First-principles data

r²SCAN gives ZnCa (Cmcm, orthorhombic) (shear strain of +1.2% between the [100] and [010] directions) an average nearest-neighbor distance ⟨dNN⟩ of 2.849 Å, a shortest center-to-vertex distance in the Ca coordination polyhedron of 3.100 Å and a longest Ca bond length in the first coordination shell of 3.294 Å.
r²SCAN predicts that MoTaCN (P3m1, trigonal) (+1% (0001) biaxial strain, out-of-plane dimension fixed) has an average nearest-neighbor distance ⟨dNN⟩ of 2.212 Å, a shortest center-to-vertex distance in the N coordination polyhedron of 2.184 Å and a longest N bond length in the first coordination shell of 2.272 Å.
r²SCAN gives FeRuCaP2 (I-4m2, tetragonal) (lattice fixed to that of SrRuFeP2) an average nearest-neighbor distance ⟨dNN⟩ of 2.462 Å and a Ca-site bond length averaged over the 16 nearest neighbours of 3.360 Å.
r²SCAN predicts that Au8In2Bi (P-1) (+1.6% biaxial strain in the (100) plane, other dimensions held) has an average nearest-neighbor distance ⟨dNN⟩ of 2.885 Å, a shortest center-to-vertex distance in the Au coordination polyhedron of 2.797 Å and a longest Au bond length in the first coordination shell of 3.288 Å.
GGA-PBEsol predicts that NiCoV2Si2 (P-4m2, tetragonal) (+1% (001) biaxial strain, out-of-plane dimension fixed) has an average nearest-neighbor distance ⟨dNN⟩ of 2.336 Å, a shortest center-to-vertex distance in the Co coordination polyhedron of 2.327 Å and a longest Co bond length in the first coordination shell of 2.362 Å.
GGA-PBEsol predicts that In2Cr2C (P63/mmc, hexagonal) (lattice fixed to that of Mo2In2C) has an average nearest-neighbor distance ⟨dNN⟩ of 2.403 Å and a Cr-site bond length averaged over the 3 nearest neighbours of 2.026 Å.
r2SCAN+D3(BJ) predicts that NbWMoS6 (P3m1) (+3% uniaxial strain along [11-20], other dimensions held) has an average nearest-neighbor distance ⟨dNN⟩ of 2.423 Å, a shortest center-to-vertex distance in the S coordination polyhedron of 2.410 Å and a longest S bond length in the first coordination shell of 2.463 Å.
HSE predicts that AuMgCl3 (R-3, rhombohedral) (lattice fixed to that of MgAgCl3) has an average nearest-neighbor distance ⟨dNN⟩ of 2.481 Å and an Au-site bond length averaged over the 3 nearest neighbours of 2.474 Å.
r²SCAN predicts that YTa7O19 (P-6c2) (+1.5% biaxial strain in the (0001) plane, other dimensions held) has an average nearest-neighbor distance ⟨dNN⟩ of 1.992 Å, a shortest center-to-vertex distance in the Y coordination polyhedron of 2.415 Å and a longest Y bond length in the first coordination shell of 2.653 Å.
r²SCAN gives PbZr3C (Cmcm, orthorhombic) (+1.6% (010) biaxial strain, out-of-plane dimension fixed) an average nearest-neighbor distance ⟨dNN⟩ of 2.486 Å, a shortest center-to-vertex distance in the C coordination polyhedron of 2.316 Å and a longest C bond length in the first coordination shell of 2.378 Å.
HSE predicts that CuYSTe (P21/c, monoclinic) (shear strain of +2.25% between the [010] and [100] directions) has an average nearest-neighbor distance ⟨dNN⟩ of 2.491 Å, a shortest center-to-vertex distance in the Cu coordination polyhedron of 2.294 Å and a longest Cu bond length in the first coordination shell of 2.679 Å.
r²SCAN gives Ga3BP2Sb2 (Cm, monoclinic) (shear strain of +4.5% between the [100] and [010] directions) an average nearest-neighbor distance ⟨dNN⟩ of 2.281 Å, a shortest center-to-vertex distance in the Ga coordination polyhedron of 2.340 Å and a longest Ga bond length in the first coordination shell of 2.658 Å.
GGA-PBEsol gives PuTl3 (Pm-3m) (+4.5% biaxial strain in the (111) plane, other dimensions held) an average nearest-neighbor distance ⟨dNN⟩ of 3.363 Å, a shortest center-to-vertex distance in the Tl coordination polyhedron of 3.363 Å and a longest Tl bond length in the first coordination shell of 3.462 Å.
r²SCAN gives Ba2CuO2ClBr (I4mm) (on the lattice of Sr2CuO2ClBr) an average nearest-neighbor distance ⟨dNN⟩ of 2.507 Å and a Ba-site bond length averaged over the 4 nearest neighbours of 2.693 Å.
r²SCAN gives CoGe4 (P3121, trigonal) (lattice fixed to that of RuGe4) an average nearest-neighbor distance ⟨dNN⟩ of 2.480 Å and a Co-site bond length averaged over the 8 nearest neighbours of 2.509 Å.
GGA-PBEsol predicts that CoPt4Ge3 (I4/mmm) (on the lattice of CoPt4Cu3) has an average nearest-neighbor distance ⟨dNN⟩ of 2.604 Å and a Ge-site bond length averaged over the 12 nearest neighbours of 2.662 Å.
GGA-PBEsol predicts that Ti2Co3Ge (P63/mmc) (on the lattice of Hf2Co3Ge) has an average nearest-neighbor distance ⟨dNN⟩ of 2.500 Å and a Ti-site bond length averaged over the 16 nearest neighbours of 2.879 Å.
r²SCAN predicts that Ti7P3 (P63mc) (on the lattice of Sc7P3) has an average nearest-neighbor distance ⟨dNN⟩ of 2.662 Å and an average Ti-site bond length (first coordination sphere) of 2.693 Å.
r²SCAN gives V4N (Pm-3m, cubic) (+1% (110) biaxial strain, out-of-plane dimension fixed) an average nearest-neighbor distance ⟨dNN⟩ of 2.126 Å, a shortest center-to-vertex distance in the V coordination polyhedron of 1.964 Å and a longest V bond length in the first coordination shell of 2.792 Å.
r²SCAN gives Cu5Ta3 (P4/mmm, tetragonal) (+2.4% (001) biaxial strain, out-of-plane dimension fixed) an average nearest-neighbor distance ⟨dNN⟩ of 2.655 Å, a shortest center-to-vertex distance in the Ta coordination polyhedron of 2.774 Å and a longest Ta bond length in the first coordination shell of 2.834 Å.
r²SCAN predicts that Y2Zn2In (P4/mbm) (on the lattice of Y2Au2In) has an average nearest-neighbor distance ⟨dNN⟩ of 2.864 Å and a Zn-site bond length averaged over the 9 nearest neighbours of 2.992 Å.
r2SCAN+D3(BJ) gives BiAs7S12 (Pm, monoclinic) (+1.6% (010) biaxial strain, out-of-plane dimension fixed) an average nearest-neighbor distance ⟨dNN⟩ of 2.313 Å, a shortest center-to-vertex distance in the As coordination polyhedron of 2.248 Å and a longest As bond length in the first coordination shell of 2.669 Å.
r²SCAN predicts that RhTa4 (I4/m, tetragonal) (+3% (001) biaxial strain, out-of-plane dimension fixed) has an average nearest-neighbor distance ⟨dNN⟩ of 2.856 Å, a shortest center-to-vertex distance in the Ta coordination polyhedron of 2.856 Å and a longest Ta bond length in the first coordination shell of 2.890 Å.
r²SCAN gives SnMnTl4F12 (R-3m, rhombohedral) (+1% (0001) biaxial strain, out-of-plane dimension fixed) an average nearest-neighbor distance ⟨dNN⟩ of 2.145 Å, a shortest center-to-vertex distance in the Tl coordination polyhedron of 2.991 Å and a longest Tl bond length in the first coordination shell of 3.101 Å.